Calculated properties

According to rev-vdW-DF2, Ti2SbP2 (space group P63/mmc) has a formation energy of -0.44 eV per atom. At the DFT-PBEsol level, Cr3Si-type Mo3Os (-1.2% biaxial strain in the (001) plane) shows a lowest optical phonon at the zone centre (negative if imaginary) of 90.21 cm⁻¹.